DFT results

With r²SCAN+rVV10, we obtain for Ba2MnAlTe5 (No. 36) a number of 5p electrons per barium atom in filled states of 6.0, an occupied Ba 5p band center relative to the Fermi level of -13.03 eV, a number of 3d electrons per manganese atom in filled states of 5.4, an occupied Mn 3d band center relative to the Fermi level of -3.28 eV, a number of 3p electrons per aluminum atom in filled states of 1.9 and a number of 5s electrons per tellurium atom in filled states of 1.8.
Calculations on C7H14N2O4 (P-1) with r²SCAN+rVV10 yield an average electron effective mass of 6.30 m0.
With r²SCAN+U+rVV10, we obtain for RbCuFe2Br8 (No. 12) a calculated electronic band gap of 0.76 eV.
With r²SCAN+rVV10, we obtain for CaYAgTe3 (No. 12) a calculated electronic band gap of 0.61 eV.
Calculations on ThRh3 (No. 221) with DFT (r2SCAN) yield a C_abs/V of a small sphere in water (400–700 nm) of 19 μm²/μm³ and a C_abs/V of a small sphere in water (700–1350 nm) of 3.3 μm²/μm³.
Calculations on NaYS2 (No. 166) with DFT (r2SCAN) yield an energy separation ΔE to the next valence band of 0.00 eV.
With r²SCAN+U, we obtain for V2O3F3 (No. 1) a C45 of -0.8 GPa, a C46 of -1.3 GPa and a C56 of -19.3 GPa.
Calculations on CsRbPo4 (P4/mmm) with r²SCAN+rVV10 yield a number of 5p electrons per cesium atom in filled states of 6.0, an occupied Cs 5p band center relative to the Fermi level of -9.40 eV, a number of 4p electrons per rubidium atom in filled states of 6.0, an occupied Rb 4p band center relative to the Fermi level of -11.82 eV, a number of 6p electrons per polonium atom in filled states of 4.4 and an occupied Po 6p band center relative to the Fermi level of -2.30 eV.
Calculations on Ca4GaSnN2 (No. 38) with DFT (r2SCAN) yield a Bader partial charge averaged over Ca sites of 1.38 e, a Bader partial charge averaged over Ga sites of -0.63 e, a Bader partial charge averaged over Sn sites of -0.90 e and a Bader partial charge averaged over N sites of -1.99 e.
With DFT (r2SCAN), we obtain for Li4TmY3Se8 (No. 166) an electron effective mass m_n* (density of states) of 0.84 m0, a N_C (300 K) of 1.9e+19 cm⁻³, a spacing of the two lowest CBs of 0.02 eV, an effective mass of a hole (m*_h) of 0.78 m0, a valence-band density-of-states effective mass of 2.1 m0 and an effective density of states in the valence band at room temperature of 7.9e+19 cm⁻³.
Calculations on MgRhPt (No. 74) with DFT (r2SCAN) yield an interband part of Im ε(ω) at a photon energy of 3 eV of 11 and an interband part of Im ε(ω) at a photon energy of 5 eV of 5.4.
With DFT (r2SCAN), we obtain for Ba5Re3O15(NO3) (No. 185) an electron effective mass in the ab plane of 13 m0 and an electron effective mass along c of 23 m0.